Simulation summary

Q: What does B3LYP-D4/C-PCM with no outer waters give for aqueous [Zr(C2H4NO2)(OH)2(H2O)3]⁺ (pentagonal bipyramidal, singlet, ligand bound by 1 amine N and 1 carboxyl O; ligand, in any protonation state: glycinate)?
A: The d(Zr–O_carboxyl) is 2.144 Å, the zirconium–amine nitrogen bond length is 2.361 Å, the Zr–OOH distance is 1.993 Å, the r_min(Zr–O_water) is 2.277 Å and the maximum Zr–O distance to coordinated water is 2.344 Å.